DFT (r2SCAN) gives MgHfRh2 (P4/mmm, No. 123) a magnetic moment of 0.0 μB per atom.
DFT (r2SCAN) gives AgZnGaTe<sub>3</sub> (C222<sub>1</sub>) a magnetic moment of 0.0 μB per atom.
DFT (LDA) gives Ta<sub>3</sub>Al (Cmcm) a magnetic moment of 0.0 μB per atom.
r²SCAN+rVV10 predicts that Ca<sub>2</sub>Ti<sub>3</sub>O<sub>8</sub> (C2/m) has a magnetic moment of 0.0 μB per atom.
r²SCAN+rVV10 gives Sc2RuZn3 (R-3m) a magnetic moment of 0.0 μB per atom.
DFT (r2SCAN) predicts that K<sub>2</sub>ZnAlF<sub>7</sub> (Imma) has a magnetic moment of 0.0 μB per atom.
DFT (r2SCAN) gives Y31HfAg32 (Im-3m) a magnetic moment of 0.0 μB per atom.
DFT (r2SCAN) predicts that MgRuGe (P4/nmm) has a magnetic moment of 0.0 μB per atom.
r²SCAN+rVV10 gives La3IrCl3 (I4132) a magnetic moment of 0.0 μB per atom.
r²SCANh gives Sr<sub>7</sub>Bi<sub>12</sub>MgO<sub>38</sub> (R3) a magnetic moment of 0.0 μB per atom.
DFT (r2SCAN) predicts that TiVC (Pnma) has a magnetic moment of 0.0 μB per atom.
r²SCAN+U+rVV10 predicts that CoPt<sub>3</sub>O<sub>6</sub> (Cmmm) has a magnetic moment of 0.0 μB per atom.
r²SCAN+U predicts that Lu<sub>24</sub>Cu<sub>23</sub>BO<sub>72</sub> (P-1) has a magnetic moment of 0.0 μB per atom.
DFT (r2SCAN) predicts that Ag8In2Sn (C2/m) has a magnetic moment of 0.0 μB per atom.
DFT (r2SCAN) predicts that Cu<sub>4</sub>Ag (P4/nmm) has a magnetic moment of 0.0 μB per atom.
r²SCAN+rVV10 gives NbO(AsO4) (P4/n) a magnetic moment of 0.0 μB per atom.